Computed values

With DFT (PBEsol), we obtain for fluorite-type SiO2 [Fm-3m] (remark: doubtful: it includes the strain energy of another functional's geometry) a structural energy difference relative to the Pna21 form of 1145 meV/atom. Calculations on chalcopyrite magnesium silicon nitride with MACE-MPA-0+D3(BJ) (machine-learned potential) yield a structural energy difference relative to the Pna21 form of 31.70 meV/atom.